Task: estimate the rev-vdW-DF2 result for an adlayer of atomic Si on Si-terminated IrSi(011) (axes b < a < c) (1.57 nm² cell).
Answer: Φ(θ = 0.6 nm⁻²) 4.90 eV, average QTAIM (Bader) charge per adsorbate at 0.6 nm⁻² 0.54 e, Φ(θ = 2.5 nm⁻²) 4.75 eV, average QTAIM (Bader) charge per adsorbate at 2.5 nm⁻² 0.51 e, Φ(θ = 7.6 nm⁻²) 4.72 eV and average QTAIM (Bader) charge per adsorbate at 7.6 nm⁻² 0.35 e

Q: What does rev-vdW-DF2 give for SiH(ads) on Ru(10-15) (1.35 nm² cell) (remark: at best metastable in rev-vdW-DF2)?
A: The Φ(θ = 3.0 nm⁻²) is 4.94 eV, the average QTAIM (Bader) charge per adsorbate at 3.0 nm⁻² is 0.34 e, the Φ(θ = 14.8 nm⁻²) is 4.41 eV and the average QTAIM (Bader) charge per adsorbate at 14.8 nm⁻² is 0.43 e.

Task: estimate the rev-vdW-DF2 result for SiH3(ads) on Mo(111) (1.2 nm² cell) (remark: a forced packing, past saturation).
Answer: Φ(θ = 6.7 nm⁻²) 4.03 eV and average QTAIM (Bader) charge per adsorbate at 6.7 nm⁻² -0.51 e

Task: estimate the r2SCAN+rVV10 result for pseudomorphic vanadium on zinc (0001) (1 monolayer).
Answer: electronic work function (EWF) 4.87 eV, shortest bond from the contact layer to a substrate Zn atom 2.69 angstrom, atoms-in-molecules (AIM) charge per atom of the first layer 0.17 e, abs(μ_spin) per atom (Hirshfeld, top layer) 1.17 Bohr magnetons and surface-layer d-band centre with respect to the Fermi level 0.51 eV